Computed values

[r²SCAN] SrRh2Al5 (space group Immm): C_abs/V of a small sphere in water (400–700 nm) = 25 μm²/μm³, C_abs/V of a small sphere in water (700–1350 nm) = 4.6 μm²/μm³
[r²SCAN] Zr3HfO (space group Pm-3m): C_abs/V of a small sphere in water (400–700 nm) = 13 μm²/μm³, C_abs/V of a small sphere in water (700–1350 nm) = 4.7 μm²/μm³
[r²SCAN] NbZrC2 (space group P4/mmm): C_abs/V of a small sphere in water (400–700 nm) = 11 μm²/μm³, C_abs/V of a small sphere in water (700–1350 nm) = 12 μm²/μm³
[r²SCAN] W8Mn (space group I4/mmm): C_abs/V of a small sphere in water (400–700 nm) = 11 μm²/μm³, C_abs/V of a small sphere in water (700–1350 nm) = 4.1 μm²/μm³